First-principles data

Calculations on C3NI (P21/m) with r2SCAN+D4 yield a magnetic moment of 0.00 μB/atom.

With r2SCAN meta-GGA, we obtain for Li5CoN2 (#47) a magnetic moment of 0.00 μB/atom.